crystal & space group & system & theory & remark & energy of formation [eV per atom] & measured \\
\hline
HfTaO4 & P21/c & - & PBE & - & -3.00 & - \\
ThAsSe & P4/nmm & - & PBEsol & - & -1.47 & - \\
B4Ge & R-3m & - & LDA & - & 0.31 & - \\
ordered Ta0.5Nb0.5Si & R-3m & - & TPSS & doubtful: it includes the strain energy of another functional's geometry & -0.12 & - \\
B3N2P & Cm & - & MACE-MPA-0+D3(BJ) (machine-learned potential) & doubtful: it relaxed to a cell whose proportions differ from the given one's by over 8% & -0.59 & - \\
SbTaC2 & R3m & - & LDA & - & 0.68 & - \\
intermetallic Co3Ag3Ga2 & Pmmm & - & RPBE & doubtful: it includes the strain energy of another functional's geometry & 0.17 & - \\
titanium chromium nitride (TiCr3N2) & Imm2 & - & PBEsol & - & -0.71 & - \\
barium indium niobium oxide (Ba2InNbO6) & P4/mmm & - & PBE & doubtful: it includes the strain energy of another functional's geometry & -2.71 & - \\
indium gallium telluride (In2GaTe4) & P3m1 & - & LDA & - & -0.19 & - \\
VPt2Se4Te2 & C2/m & - & rSCAN & doubtful: it includes the strain energy of another functional's geometry & -0.44 & - \\
Ba2TiSnO6 & Fm-3m & - & LAK & - & -3.01 & - \\
ordered BeSe0.25Te0.75 & P-4m2 & - & rSCAN & doubtful: it includes the strain energy of another functional's geometry & -0.57 & - \\
ruthenium cobalt nickel silicide (RuCo2NiSi8) & R3m & - & PET-OMat-S (machine-learned potential) & - & -0.39 & - \\
TiSeTe & P-6m2 & - & rev-vdW-DF2 & - & -0.79 & - \\
K2Ca2AsSb & P4mm & - & PBEsol & - & -0.88 & - \\
Mo6CoPt & Pm-3 & - & MACE-MPA-0 (machine-learned potential) & - & -0.02 & - \\
Sc4In4AlGaN10 & Pm & - & PBE & doubtful: it includes the strain energy of another functional's geometry & -0.87 & - \\
SiGe & I-4m2 & - & LDA & - & 0.30 & - \\
Ti2WCN2 & P3m1 & - & PBE & doubtful: it includes the strain energy of another functional's geometry & -1.01 & - \\
hafnium tantalum silicide (HfTaSi2) & Cmmm & - & PET-MAD-S 1.6 (machine-learned potential) & - & -0.31 & - \\
PtSeTe & P-3m1 & P-3m1-ordered, unlike-pair fraction 25% & PET-OMAD-S (machine-learned potential) & doubtful: it includes the strain energy of another functional's geometry & -0.37 & - \\
rubidium calcium chloride (Rb3Ca2Cl7) & I4/mmm & - & PBEsol & - & -2.23 & - \\
TiMoS4 & P-6m2 & - & PBE+D3(BJ) & - & -1.12 & - \\
intermetallic Ti2TaRu3 & Cmmm & - & optB88-vdW & doubtful: it includes the strain energy of another functional's geometry & -0.63 & - \\
AlB3As4 & Imm2 & - & PBE+D3(BJ) & - & 0.56 & - \\
Sb8Te9 & R-3m & - & PBE+D3(BJ) & - & -0.11 & - \\
potassium yttrium tin oxide (KYSn2O6) & Amm2 & initial space group Amm2 & AM05 & doubtful: it includes the strain energy of another functional's geometry & -2.03 & - \\
fluorite-type NiSi2 & - & - & PBE & - & -0.35 & formation enthalpy = -86.5 kJ/mol (298 K) \\
NaYMn3O8 & P3m1 & - & PBE+U & - & -2.19 & - \\
CSi3O8 & Cmmm & - & PBE & - & -1.71 & - \\
ordered Hf0.5Ti0.5N & P-6m2 & - & PBEsol & doubtful: it includes the strain energy of another functional's geometry & -1.84 & - \\